Calculated properties

We ran LDA on C6H5BrN2 (P-1) (at 4 GPa) (remark: doubtful) and found that its hole effective mass m_h* harmonically averaged over directions is 4.849 m0.
When Pb6Se5Te (P-3m1, no. 164) is calculated with r2SCAN (remark: doubtful), the hole effective mass m_h* harmonically averaged over directions is 0.141 m0.
We ran SCAN on zinc-blende CdS (F-43m) and found that its hole effective mass m_h* harmonically averaged over directions is 0.336 m0. As measured, CdS (wurtzite, P63mc) has a hole mass of 0.8 m_e.
We ran r2SCAN on CdBeSi2As4 (I-4, no. 82) and found that its hole effective mass m_h* harmonically averaged over directions is 0.224 m0, its shear modulus (VRH average) is 46.20 GPa, its Young's modulus (Voigt–Reuss–Hill average) is 115.1 GPa, its c11 is 119.2 GPa and its c12 is 51.43 GPa.
We ran rev-vdW-DF2 on As4SO7 (P-1, no. 2) (at 6 GPa) and found that its hole effective mass m_h* harmonically averaged over directions is 1.084 m0.
We ran PBEsol on Zr3SrBaO8 (Cm, no. 8) (remark: doubtful) and found that its hole effective mass m_h* harmonically averaged over directions is 3.188 m0.
We ran r2SCAN on Sr2BiSbO6 (R-3) (on the lattice of Ca2BiSbO6) and found that its hole effective mass m_h* harmonically averaged over directions is 0.986 m0 and its median optical transition energy is 8.093 eV.
When stannic fluoride (C2/c, no. 15) is calculated with r2SCAN+D3(BJ) (remark: doubtful), the hole effective mass m_h* harmonically averaged over directions is 2.512 m0.
When C16H22Br6F2As2Sn (P-1, no. 2) is calculated with r2SCAN+D3(BJ) (remark: doubtful), the hole effective mass m_h* harmonically averaged over directions is 4.062 m0.
We ran HISS on HfCo2NiO6 (R3, no. 146) ((0001) in-plane biaxial strain of +0.8%) and found that its hole effective mass m_h* harmonically averaged over directions is 5.732 m0 and its largest on-site spin moment is 1.748 Bohr magnetons.
When carbon bisulfide (P4_2/mnm, no. 136) is calculated with r2SCAN+rVV10 (remark: doubtful), the hole effective mass m_h* harmonically averaged over directions is 1.189 m0.
When LuSeCl (Pmmn, no. 59) is calculated with MS2 (remark: doubtful), the hole effective mass m_h* harmonically averaged over directions is 0.624 m0.
We ran PBEsol on ordered PbMg0.5Zn1.5S3 (Pm, no. 6) (fixed Cd2MgZn3S6 cell) and found that its hole effective mass m_h* harmonically averaged over directions is 0.513 m0.
We ran HSE06 on InTlF6 (R-3, no. 148) (fixed TlGaF6 cell) (remark: doubtful) and found that its hole effective mass m_h* harmonically averaged over directions is 1.835 m0.
When SrRuFeO6 (P-31c) is calculated with r2SCAN, the hole effective mass m_h* harmonically averaged over directions is 3.700 m0, the largest on-site spin moment is 2.493 Bohr magnetons and the ΔE vs. P312 order is -0.508 meV/atom.
We ran HSE06 on HfBaAs2O8 (P-3m1, no. 164) (fixed BaHfP2O8 cell) (remark: doubtful) and found that its hole effective mass m_h* harmonically averaged over directions is 1.808 m0.